Simulation summary

[r²SCAN] rhombohedral holmium oxyfluoride, temp. 300 K: lattice thermal conductivity (kL) = 6.7 W m⁻¹ K⁻¹, kL (no isotope scattering) = 6.7 W m⁻¹ K⁻¹, lattice thermal conductivity κL for 100 nm grains = 4.7 W m⁻¹ K⁻¹, lattice heat diffusivity = 2.5 mm²/s, volumetric heat capacity at constant volume = 2.69 MJ/(m³ K), heat-capacity-weighted mean anharmonic linewidth relative to frequency (%) = 2.9
[r²SCAN+SOC] Si3C [P-4m2], valence-band holes (remark: The undoped crystal's own electrons and holes change the coefficient by 10 μV/K or more up to 10²⁰ per cm³ at 300 K, up to 10²¹ at 600 K and up to 10²¹ at 900 K, and the second set's often at heavier doping and lower temperature too. Those values hang on the overlap, and on giving electrons and holes the same relaxation time. r2SCAN can close a real gap. HSE06 gives these bands no gap): S at carrier concentration 1e+18 cm⁻³ and T = 600 K = 34 uV/K, S at carrier concentration 1e+19 cm⁻³ and T = 600 K = 36 uV/K, S at carrier concentration 1e+20 cm⁻³ and T = 600 K = 47 uV/K, S at carrier concentration 1e+21 cm⁻³ and T = 600 K = 87 uV/K
[r²SCAN] ordered In0.5Al0.5N [I-42d] (remark: signs depend on the cell's orientation): second-order nonlinear coefficient d14 = 1.42 pm/V
[r²SCAN+SOC] SrSiO3 [Pm-3m], electrons: (PF/τ)_max (300 K) = 2.4 ×10¹⁰ W/(m K² s), (PF/τ)_max (600 K) = 6.8 ×10¹⁰ W/(m K² s), (PF/τ)_max (900 K) = 12 ×10¹⁰ W/(m K² s)
[r²SCAN+rVV10] pyrite-type magnesium ditelluride [Pa-3]: vibrational free energy F_vib at T = 50 K = 24 meV/atom, vibrational free energy F_vib at T = 100 K = 18 meV/atom, vibrational free energy F_vib at T = 200 K = -7 meV/atom, vibrational free energy F_vib at T = 298 K = -43 meV/atom, vibrational free energy F_vib at T = 600 K = -197 meV/atom, vibrational free energy F_vib at T = 1000 K = -461 meV/atom
[r²SCAN and r²SCAN+rVV10] InSe3 [P1]: static εr = 12.1
[r²SCAN+U and HSE06] Cr2F5 [C2/c]: wavenumber ν̃ of the most intense IR line = 571 1/cm, integrated molar absorption coefficient of the strongest IR band = 866 km/mol, total infrared intensity = 2388 km/mol, highest polar LO phonon frequency = 729 1/cm
[r²SCAN+SOC] DyLiGe [P-62m], n-type conduction (remark: The undoped crystal's own electrons and holes change the coefficient by 10 μV/K or more up to 10¹⁹ per cm³ at 300 K, up to 10²⁰ at 600 K and up to 10²⁰ at 900 K, and the second set's often at heavier doping and lower temperature too. Those values hang on the overlap, and on giving electrons and holes the same relaxation time. r2SCAN can close a real gap. In the DFT code and without spin-orbit coupling, HSE06 gives these bands no gap): S at carrier concentration 1e+18 cm⁻³ and T = 300 K = -42 uV/K, S at carrier concentration 1e+19 cm⁻³ and T = 300 K = -46 uV/K, S at carrier concentration 1e+20 cm⁻³ and T = 300 K = -50 uV/K, S at carrier concentration 1e+21 cm⁻³ and T = 300 K = -12 uV/K
[r²SCAN+SOC] CrGa4 [Im-3m] (remark: The undoped crystal's own electrons and holes change the coefficient by 10 μV/K or more up to 10²¹ per cm³ at 300 K, up to 10²¹ at 600 K and up to 10²¹ at 900 K, and the second set's often at heavier doping and lower temperature too. Those values hang on the overlap, and on giving electrons and holes the same relaxation time. HSE06 gives these bands no gap): undoped electrical conductivity over relaxation time at 300 K = 44 ×10¹⁸ per Ω m s, undoped electrical conductivity over relaxation time at 600 K = 47 ×10¹⁸ per Ω m s, undoped electrical conductivity over relaxation time at 900 K = 53 ×10¹⁸ per Ω m s
[r²SCAN] ZnCN2 (zinc cyanamide) [R-3m]: highest polar LO phonon frequency = 2247 1/cm
[HSE06+SOC] Ga2Th [I41/amd]: undoped thermopower at 300 K with ∇T along a = -6 uV/K, undoped thermopower at 600 K with ∇T along a = -11 uV/K, undoped thermopower at 900 K with ∇T along a = -4 uV/K, intrinsic Seebeck coefficient along the c axis at 300 K = 17 uV/K, intrinsic Seebeck coefficient along the c axis at 600 K = 17 uV/K, intrinsic Seebeck coefficient along the c axis at 900 K = 21 uV/K
[r²SCAN] InSrF5 [C2/c]: ε∞ = 2.02, ionic dielectric constant ε_ion = 4.29, refraction index = 1.42, double refraction = 0.009, sub-bandgap reflectance = 0.030, electronic polarizability = 7.55 Å³ per formula unit
[r²SCAN] Ta2RuO7F [Cmmm]: Ru root mean square displacement (1D RMSD) at 0 K = 0.030 Å, Ta root mean square displacement (1D RMSD) at 0 K = 0.026 Å, O root mean square displacement (1D RMSD) at 0 K = 0.056 Å, F root mean square displacement (1D RMSD) at 0 K = 0.059 Å
[r²SCAN] VAlY3S7 [P63], temp. 600 K: 50% thermal conductivity accumulation frequency at 100 nm grain size = 50 1/cm, 90% thermal conductivity accumulation frequency at 100 nm grain size = 155 1/cm
[r²SCAN] BaMgF4 (barium magnesium fluoride) [Cmc21] (remark: signs depend on the cell's orientation): electronic EO coefficient r33^el = -0.01 pm/V, electronic EO coefficient r42^el = -0.01 pm/V, electronic EO coefficient r13^el = 0.05 pm/V, electronic EO coefficient r51^el = 0.05 pm/V, electronic EO coefficient r23^el = -0.01 pm/V
[r²SCAN+SOC] ordered BaTe0.2Se0.8 [Immm]: intrinsic Seebeck coefficient at 900 K with DOS scattering = -813 uV/K